HISS predicts that self-trapped holes (a peroxide at charge +2) in amorphous InGaZnO4 of low density (4.75 g/cm³) (on atoms within a few Å of an O site at the top of the valence band, originally bonded to Zn at 1.85 Å, Zn at 1.91 Å, In at 2.08 Å) (remark: a learned potential made the glass; not checked against measurements, and a related check on crystals missed; a single hole may be bound too weakly; one site in one model; includes a lasting rearrangement of the glass) has an effective correlation energy U of -0.21 eV.

PBEsol ΔSCF on r2SCAN+rVV10 geometries predicts that a C atom (bonded to 3 H and N; one of 6 alike) of intact adsorbed Al(NMe2)3 on OH-terminated amorphous SiO2 (4.1 OH nm⁻²) (coverage 0.69 per nm²) (remark: not checked against measurements; one small patch, and a learned potential made the glass; the surface is metastable, as it has a lower form; at best metastable, as a reacted form is lower) has a core-level C 1s binding-energy shift (relative to C bonded to 3 H and N in gaseous Al(NMe2)3) of -0.12 eV.

HSE06 ΔSCF on r2SCAN geometries gives an In atom (with a share of the trapped electrons; neighbours O at 2.14, 2.16, 2.23 and 2.24 Å; nearest metal In at 2.90 Å; 1.81 Å from the defect) at an O vacancy (charge 0; the missing O was bonded to 2 In and 1 Ga; nearest metals In at 1.5 Å, In at 1.8 Å, Ga at 1.9 Å, Ga at 3.5 Å and In at 3.6 Å) in amorphous In-Ga mixed oxide with a molar In-to-Ga ratio of 2:1 (remark: not checked against measurements; a learned potential made the glass) a core-level In 3d binding-energy shift (relative to its element's mean in the defect-free film) of -0.41 eV.

optB88-vdW//rev-vdW-DF2 predicts that the surface reaction CH3C(C)CHCCH3* + O* ⟶ CH3C(C)CHCCH2* + OH* on the Ru(0001) slab (remark: the same calculation in rev-vdW-DF2 missed its lab check) has an activation barrier from the separately adsorbed reactants of 1.45 eV.